r2SCAN meta-GGA gives the Sc-Mg-Fe compound Sc<sub>3</sub>MgFe [Pmma] an electronic DOS at the Fermi energy of 0.74 per eV per atom. r2SCAN meta-GGA predicts that Co7Ir [Fm-3m] has an electronic DOS at the Fermi energy of 0.68 per eV per atom. r2SCAN meta-GGA predicts that HfFe4Ir [F-43m] has an electronic DOS at the Fermi energy of 0.68 per eV per atom. r2SCAN meta-GGA gives Sr3GaSn2 [Pnma] an electronic DOS at the Fermi energy of 0.52 per eV per atom. r2SCAN+U predicts that the strontium nickel oxide Sr<sub>2</sub>NiO<sub>4</sub> [Fd-3m] has an electronic DOS at the Fermi energy of 0.49 per eV per atom. r2SCAN meta-GGA gives Ta2Ni3Pt2 [C2/m] an electronic DOS at the Fermi energy of 0.45 per eV per atom. r2SCAN meta-GGA predicts that the chromium tantalum sulfide CrTa<sub>4</sub>S<sub>8</sub> [P6<sub>3</sub>/mmc] has an electronic DOS at the Fermi energy of 0.22 per eV per atom. r2SCAN meta-GGA gives the Ta-Nb-Al compound Ta<sub>14</sub>NbAl [Cmmm] an electronic DOS at the Fermi energy of 1.10 per eV per atom. r2SCAN meta-GGA predicts that the Sr-Pd-Pt compound Sr<sub>8</sub>Pd<sub>2</sub>Pt [C2/m] has an electronic DOS at the Fermi energy of 0.49 per eV per atom. r2SCAN meta-GGA predicts that the lanthanum rhodium gallium silicide La<sub>2</sub>Rh<sub>3</sub>GaSi<sub>4</sub> [P-4m2] has an electronic DOS at the Fermi energy of 0.51 per eV per atom. r2SCAN+rVV10 predicts that yttrium gold telluride (Y6AuTe2) [Pnma, no. 62] has an electronic DOS at the Fermi energy of 0.63 per eV per atom. r2SCAN meta-GGA predicts that Ca3Zn8Sn3 [Immm] has an electronic DOS at the Fermi energy of 0.35 per eV per atom.